ordered Sn0.5Ge0.5SSe (space group P222) / r2SCAN+D3(BJ) / mean bond length at the Ge site for 4-fold coordination 2.304 Å
PtNiCu2 (space group I4/mmm), Pd substituting for Ni, 1 in 8 / r2SCAN / electronic density of states near the Fermi level (within about 0.4 eV) 1.029 states/eV per atom / spin polarization near the Fermi level -32.59 % / maximum atom-resolved spin moment 0.600 μB